DFT results

Sc2ZrAuCu2Al3 (Amm2)
functional: vdW-DF3-opt2
density of states within about 0.2 eV of the Fermi level: 0.677 states/eV per atom

Mo3Rh2Co (#187), at 8 gigapascals
functional: HSE06
remark: doubtful: the run may have ended in a false, metastable or unconverged electronic or spin state
net moment: 0.37 μB per atom

ZrRhAg2 (#139)
functional: r2SCAN
resistivity at 300 K: 13.4 μΩ cm

Mg2Zn3HgO6 (C2)
functional: BEEF-vdW
remark: doubtful: the cell and its end members may not have kept one structure
energy of mixing from Mg5HgO6 and Zn5HgO6 in the C2/m structure: -2.998 meV/atom

Ba2FeLi (#160)
functional: PBEsol
energy of formation: 0.48 eV per atom

La2Ge2Te (#166)
functional: HSE06
remark: without LO-TO splitting
top optical phonon: 166 cm⁻¹

Rb3LuBr6 (#148)
functional: PBEsol
shear modulus (Hill average): 4.10 GPa
Young's modulus (Hill average): 11.05 GPa
elastic constant C11: 22.59 GPa
elastic constant C12: 12.46 GPa
elastic constant C13: 7.94 GPa
elastic constant C33: 13.96 GPa

NaGeP (P63mc)
functional: HSE06
calculated band gap: 1.10 eV

Al3Ni2 (#71)
functional: r2SCAN
longest distance from Al to its first shell of neighbours: 3.083 Å

Ta2GeC (#160)
functional: r2SCAN
lowest optical phonon at the zone centre (negative if imaginary): 149.7 cm⁻¹

In2B2As3Sb (#8)
functional: PET-OMAD-S (machine-learned potential)
elastic Debye temperature: 286.2 K

SrPb2Bi (P4/mmm)
functional: HSE06
volume: 31.8 Å³ per atom

sphalerite-type CdTe
functional: MS-B86bl
calculated band gap: 0.86 eV
measured: band gap 1.44 eV (298 K)

NbCoRuSi2 (#119)
functional: HSE12
calculated band gap: 0.00 eV

NbO (#221)
functional: SOGGA11
lowest optical phonon at the zone centre (negative if imaginary): 125.1 cm⁻¹

Al5As4Sb (#160)
functional: revTPSS
mean electron mass: 0.31 electron masses

SrBePH (#156)
functional: r2SCAN
remark: without LO-TO splitting
top optical phonon: 1471 cm⁻¹

YAl2 (#191), (0001) biaxial strain, ε = -1%
functional: MACE-MPA-0 (machine-learned potential)
remark: without LO-TO splitting
top optical phonon: 361 cm⁻¹

BaCaTiSe4 (#125)
functional: PBEsol
energy of formation: -1.53 eV per atom

LiCaBi (#186)
functional: PET-OMAD-S+D3(BJ) (machine-learned potential)
energy of formation: -0.64 eV per atom

KIF2 (#194), (10-10) biaxial strain, ε = -3%
functional: HSEsol
lowest optical phonon at the zone centre (negative if imaginary): -35.61 cm⁻¹

RbKSe (P42/mmc)
functional: evGW0@PBEsol
calculated smallest direct gap: 3.672 eV

Na2LiAg2AuC6 (#5)
functional: PET-OMat-S+D3(BJ) (machine-learned potential)
transverse speed of sound in a polycrystal: 2.047 km/s
elastic Debye temperature: 254.4 K

Ta3TiN2 (#156)
functional: PBEsol
lowest optical phonon at the zone centre (negative if imaginary): 72.47 cm⁻¹
resistivity from phonons at 300 K (in the basal plane): 22.76 μΩ cm
resistivity from phonons at 300 K (along c): 14.79 μΩ cm
electron-phonon coupling constant λ: 0.483
electrons' mean free path at 300 K: 6.120 nm